Calculated properties

AlSc [Pm-3m], vacancy-assisted Pd migration, on Sc's site, paired with a vacancy of Sc, rich limits set by the pure elements or spontaneous vacancies, ignoring other compounds by optB86b-vdW on r²SCAN geometries (remark: the same calculation in r2SCAN missed its lab check; the whole cell distorts, so it may depend on the cell's size; may not be converged with the cell's size; an upper bound; diffusion in real samples may be far faster) → Q with thermal equilibrium vacancies (Sc-rich limit) 2.60 eV, Q with thermal equilibrium vacancies (Al-rich limit) 1.65 eV
3C-SiC, Pb atom occupying a C lattice site, charge +3, 3 unpaired electrons, no free-carrier scattering, 1e20 defects/cm³ by HSE06 (partly with r²SCAN force constants) + T-matrix and Boltzmann transport (remark: the same calculation in r2SCAN missed its lab check on dopants that give free carriers; the defect's scattering is probably a little low; leaves out scattering by the defect's spin or reorientation; from a small supercell, whose images affect the defect strongly) → phonon thermal conductivity kph at 300 K for a Casimir length of 20 nm 28.3 W/(m K), phonon thermal conductivity kph at 300 K for a Casimir length of 100 nm 60.3 W/(m K), phonon thermal conductivity kph at 300 K for a Casimir length of 1000 nm 96.5 W/(m K)
P at the Si site of the Σ9 (221) symmetric tilt grain boundary about [1-10] in fluorite CoSi2, 0.79 solute atoms per nm² by r2SCAN (remark: not checked against measurements) → E_seg at the most stable site vs. the same site type in bulk CoSi2 (negative if bound) -0.34 eV
RhSi [Pnma], vacancy-assisted Sc migration, on Rh's site, paired with a vacancy of Rh, axes b < a < c by r2SCAN (remark: this method missed its lab check; an upper bound) → extrinsic diffusion activation energy (fixed vacancy concentration) 2.64 eV
2H-phase MoTe2 (P63/mmc) with 4.17% Ta-for-Mo substitution (dopant concentration 5.4×10²⁰ cm⁻³), bulk layered crystal, periodic array of neutral dopants, at the undoped r2SCAN+rVV10 lattice, no spin-orbit coupling by HSE06 on r²SCAN+rVV10 geometries (remark: this method missed its lab check) → hole optical effective mass along c from the rigid bands of the pristine host at equal carrier density 2.13 mₑ, Drude optical mass transverse to c for the rigid valence bands of the undoped host with the same number of holes 0.909 mₑ
zinc-blende AlP [F-43m], Sn on P's site, charge +1, 2 unpaired electrons by r²SCAN + T-matrix (remark: not checked against measurements; the defect's scattering is probably a little low; a charged defect's resonance can depend on the cell's size; leaves out scattering by the defect's spin or reorientation; rough, as its electronic state depends on the k-points) → lowest phonon scattering resonance frequency (sharp or broad) from phase-shift analysis 1.7 THz
a-In–Ga–Zn–O with cation ratio In:Ga:Zn = 2:1:2, O atom (bonded to 2 In, 1 Ga and 1 Zn; 2.69 Å from the defect) at an O vacancy (charge +2; the missing O was bonded to 2 In, 1 Ga and 1 Zn; nearest metals Zn at 2.0 Å, Ga at 2.5 Å, In at 2.6 Å, In at 2.7 Å and Ga at 2.8 Å) by HSE06 on r²SCAN geometries (remark: such values missed their lab check; a learned potential made the glass) → oxygen-17 quadrupolar coupling C_Q -3.07 MHz
initially bare bixbyite Y2O3(111), after adsorbing 9.3 HBr per nm², 1.94 nm² cell by HSE06//r²SCAN+rVV10 (remark: a rebuilt layer, which a real surface needn't reach) → ΔE_vac vs. the unmodified surface (referenced to the potential deep in the slab) 1.36 eV
bare Ti(0001), C atom (in C5H7O; bonded to 2 C and O, and to 2 Ti of the surface) of reacted acetylacetone (enol) (split into C5H7O (on Ti), O (on Ti) and H (on Ti)), coverage 0.84 per nm² by PBEsol ΔSCF on r²SCAN+rVV10 geometries (remark: its lab check passed, but had no case like this; other products may be lower) → C 1s binding energy (referenced to the Fermi level, calibrated to one measured line) 285.62 eV
gas-phase dissociation Se(NHMe)(NEtMe) → Se(NHMe) + NEtMe by B2GP-PLYP-D3(BJ)//ωB97X-D3(BJ) (remark: not checked against measurements) → bond strength (BDE, 0 K) 1.83 eV
β-Si3N4(0001) with 6.0 NH2/nm² and 6.0 NH/nm², gain peak (mostly the bend of NH bonded to two B and Si) in the infrared difference spectrum (after less before, reacting groups only, field normal to the surface, 20 cm-1 line width) of the step N-H* + B2H6 → N-B2H5* + H2, 1.5 nm² cell by r²SCAN+rVV10 (remark: such values missed their lab check in r2SCAN+rVV10; the product may have lower forms) → harmonic frequency ω 1366 cm⁻¹
uncovered amorphous InGaZnO4, band of the antisymmetric deformation of CH3 bonded to Al (4 modes per cell) at the reacting site before the step AlMe2* → AlMe* + Me* (earlier: AlMe3 monomer dissociates at its bond to Me), 1.2 nm² cell by PBEsol (remark: not checked against measurements; one small patch, and a learned potential made the glass; rough, from few k-points) → IIR per cell (in-plane, x + y) 22 km/mol
wurtzite AlN, complex of a Zn atom occupying an Al lattice site and a Zn atom occupying an Al lattice site, charge +1, spin 3/2, about Cs symmetry, nucleus: Al with 4 N at 1.88 to 1.89 Å, 3.73 Å from the atom with the most spin, mean of 2 alike by r²SCAN on HSE06 geometries → quadrupole coupling constant CQ(²⁷Al) -2.15 MHz, atomic spin population (Voronoi partitioning) 0.002 electrons
a-In–Ga–Zn–O with cation ratio In:Ga:Zn = 1:1:4, O atom (bonded to 1 In, 1 Ga and 1 Zn; 3.34 Å from the defect) at an O vacancy with one H 3.0 Å away (charge -1; as H on metal; the missing O was bonded to 1 In and 2 Zn; the metals nearest to the vacant site are In at 1.5 Å, Zn at 1.7 Å, Zn at 2.6 Å, Ga at 3.1 Å and Zn at 3.1 Å) by r2SCAN (remark: not checked against measurements; a learned potential made the glass; metals trap two of the electrons, and in HSE06 such forms are almost never as stable as charge +1; without the cell's charged background, about 0.2 eV higher per unit of positive charge; with the core hole its sign may differ) → initial-state ΔBE(O 1s) vs. the O mean in the defect-free film 0.12 eV, O 1s BE shift (initial state only, same atom, defective minus pristine) 0.01 eV
one H sitting in an O vacancy of amorphous In-Al oxide having In:Al = 2:1, 6 sampled sites that can trap electrons, Fermi level at the conduction band minimum by HISS (remark: a learned potential made the glass; not checked against measurements) → percentage of sites with q = +1 as the lowest-energy charge state 83 %, percentage of sites with q = -1 as the lowest-energy charge state 17 %
thermal ALD of W on W(110) from W((CH3)3CN)2(N(CH3)2)2, then H2, doses: 10 Pa for 2 s then 100 Pa for 10 s, with 5 s purges by a mean-field microkinetic model on rev-vdW-DF2 (worse than guessing on published processes) (remark: this model missed its lab check; the model has no sink for the precursor's carbon, so any that stays limits growth; no growth of W, with solid WC favoured; that may be false, as this functional puts deposition too far uphill) → net areal density of W atoms added per cycle at 200 °C 0.00 atoms/nm², net areal density of W atoms added per cycle at 300 °C 0.00 atoms/nm², net areal density of W atoms added per cycle at 400 °C 0.00 atoms/nm²
reaction Ni(tmeda)Cl2* → Ni(CH3N(CH2)CH2CH2N(CH3)CH3)Cl2* + H* on Ni/Si-terminated NiSi(111) precovered with 2.6 N(CH3)2 per nm², 1.54 nm² cell, tmeda: tetramethylethylenediamine by harmonic transition-state theory on optB88-vdW//rev-vdW-DF2 (remark: the same calculation in rev-vdW-DF2 missed its lab check on clean surfaces' barriers; an adsorbed state may be short-lived; the barrier may be too low, as DFT didn't follow the whole path; may be too fast, as any rise to the separated fragments isn't counted) → log₁₀ of the forward rate constant kf (s⁻¹) at 200 °C 1.4, log₁₀ of the forward rate constant kf (s⁻¹) at 300 °C 3.5, log₁₀ of the forward rate constant kf (s⁻¹) at 400 °C 5.0
single Mo adatom on single-layer WS2 with its in-plane lattice constant expanded by 1.5% in both directions by transition-state theory on r²SCAN+rVV10 (remark: this method missed its lab check on barriers; the adatom is metastable, as it's lower once it enters or rearranges the surface; functionals disagree on its spin; only a scale, as the barrier is under 3 kT) → k_hop per path along the easiest direction (T = 250 °C) 2.2e+11 s⁻¹, k_hop per path along the easiest direction (T = 400 °C) 3.6e+11 s⁻¹
Si2N2O [Cmc2_1], Cu interstitial defect, in the lowest form on its migration path by r2SCAN (remark: the supercell may bias an open shell's anisotropy; not checked against measurements) → lowest principal elastic dipole moment at charge 0 (positive sign: defect expands the lattice) 4.0 eV, intermediate eigenvalue of the elastic dipole tensor in charge state 0 (positive for lattice expansion) 4.6 eV, largest principal value of the elastic dipole tensor in charge state 0 (positive for lattice expansion) 5.3 eV
elementary step SiI3CH3* → CH3* + SiI3* over Si/Ti-terminated C54-TiSi2(131) with lattice axes ordered a < b < c by rev-vdW-DF2 (remark: this method missed its lab check; an adsorbate has partly split; it probably has a faster way to split; only an estimate, as no saddle converged) → barrier height from the adsorbed reactant to the transition state 0.63 eV
InAl3P4 [P-43m], interstitial Pd, an ordered alloy, with the pure elements as reservoirs by rev-vdW-DF2 with HSE06 band edges (remark: a lower state may be missing; not checked against measurements) → defect formation enthalpy with the Fermi energy at midgap 0.69 eV, thermodynamically stable charge state at EF = E_VBM + Eg/2 0.00 e
isolated Se atom on free-standing pristine single-layer 1H-MoS2 by rev-vdW-DF2 on r²SCAN+rVV10 geometries (remark: barely checked against measurements) → binding energy Eb at the lowest-energy site (with respect to the isolated atom, positive for binding) 1.65 eV
zircon-type HfSiO4, Gd atom occupying a Si lattice site by r2SCAN → net atomic charge of Gd from Bader analysis, defect charge state +3 2.10 e, net atomic charge of Gd from Bader analysis, defect charge state +2 2.12 e, net atomic charge of Gd from Bader analysis, defect charge state +1 2.12 e, net atomic charge of Gd from Bader analysis, defect charge state -1 2.11 e
clean Ge(100)-p(2×2) with buckled dimers, C atom (bonded to H and 2 C; one of 2 alike) of intact adsorbed thiophene, coverage 0.78 per nm² by r²SCAN ΔSCF on r²SCAN+rVV10 geometries (remark: its lab check passed, but had no case like this; less sure, as electrons probably drifted into a level that the hole pulls down) → C 1s binding energy (referenced to the vacuum level of the adsorbate-free surface, calibrated to one measured line) 288.97 eV